crystal  space group  functional  result  measured
PdTeO4  Pbcn, no. 60  r2SCAN meta-GGA  gap slope with pressure -0.1 meV/GPa; calculated gap slope with log volume 0.01 eV; calculated least direct gap slope with log volume 0.42 eV; log moment slope with log volume 0.21; hydrostatic bulk modulus 164 GPa  -
Ba2Y3Si2O8F5  Pba2, no. 32  r2SCAN meta-GGA  gap slope with pressure 52.3 meV/GPa; calculated gap slope with log volume -4.97 eV; calculated least direct gap slope with log volume -5.06 eV; hydrostatic bulk modulus 95.1 GPa  -
Ca4Al2Si2O11  C2, no. 5  r2SCAN meta-GGA  gap slope with pressure 31.8 meV/GPa; calculated gap slope with log volume -4.88 eV; calculated least direct gap slope with log volume -4.81 eV; hydrostatic bulk modulus 153 GPa  -
BeS  P42/mnm  r2SCAN meta-GGA  gap slope with pressure -39.1 meV/GPa; calculated gap slope with log volume 3.50 eV; calculated least direct gap slope with log volume 2.89 eV; hydrostatic bulk modulus 89.4 GPa  BeS (F-43m): bulk modulus = 105 GPa
Ba4NiSbO8  Cmmm, no. 65  r²SCAN+U  gap slope with pressure 43.4 meV/GPa; calculated gap slope with log volume -4.41 eV; calculated least direct gap slope with log volume -4.31 eV; log moment slope with log volume 1.19; hydrostatic bulk modulus 102 GPa  -
BaSrZn2F8  I-4, no. 82  r2SCAN meta-GGA  gap slope with pressure 47.8 meV/GPa; calculated gap slope with log volume -2.93 eV; calculated least direct gap slope with log volume -2.93 eV; hydrostatic bulk modulus 61.2 GPa  -
C16H24Cl4CuN2  C2, no. 5  r²SCAN+rVV10  gap slope with pressure -30.4 meV/GPa; calculated gap slope with log volume 0.32 eV; calculated least direct gap slope with log volume 1.38 eV; hydrostatic bulk modulus 10.5 GPa  -
C30H34O2  P-1, no. 2  r²SCAN+rVV10  gap slope with pressure -91.0 meV/GPa; calculated gap slope with log volume 1.06 eV; calculated least direct gap slope with log volume 0.70 eV; hydrostatic bulk modulus 11.6 GPa  -
yttrium chromate(VI)  Fddd, no. 70  r2SCAN meta-GGA  gap slope with pressure 1.5 meV/GPa; calculated gap slope with log volume -0.11 eV; calculated least direct gap slope with log volume -0.11 eV; hydrostatic bulk modulus 72.8 GPa  -
LaSbO4  P21/c  r2SCAN meta-GGA  gap slope with pressure 39.4 meV/GPa; calculated gap slope with log volume -2.72 eV; calculated least direct gap slope with log volume -2.72 eV; hydrostatic bulk modulus 69.0 GPa  -
SrGaAlS4  P4/nbm  r2SCAN meta-GGA  gap slope with pressure -4.0 meV/GPa; calculated gap slope with log volume 0.15 eV; calculated least direct gap slope with log volume -0.42 eV; hydrostatic bulk modulus 37.5 GPa  -
Ni4Ta2O9  P-3c1, no. 165  r²SCAN+U  gap slope with pressure 1.0 meV/GPa; calculated gap slope with log volume -0.19 eV; log moment slope with log volume 0.11; hydrostatic bulk modulus 192 GPa  -